compound; space group; case; functional; lowest optical phonon at Γ (negative if imaginary) by PBEsol [cm⁻¹]; highest phonon at Γ without the LO shift by PBEsol [cm⁻¹]; lowest phonon among the waves that double the cell (negative if imaginary) by PBEsol [cm⁻¹]; most imaginary phonon (negative, or 0 if there is none) by PBEsol [cm⁻¹]; top of the phonon spectrum by PBEsol [cm⁻¹]; mean phonon frequency by PBEsol [cm⁻¹]
monoclinic ZrSiP2N6; C2/c, #15; -; PBEsol, harmonic; 140; 1098; 124; 0; 1167; 564
cubic Na6O(SO4)2; Fm-3m, #225; -; PBEsol, harmonic; 55; 1107; 70; 0; 1173; 390
tetragonal RbPb2ClF4; P4/mmm, #123; -; PBEsol, harmonic; 27; 335; 8; 0; 355; 155
trigonal ordered Sr0.5Ca2.5P2; P-3m1, #164; element: Sr; PBEsol, harmonic; 74; 275; 40; 0; 336; 179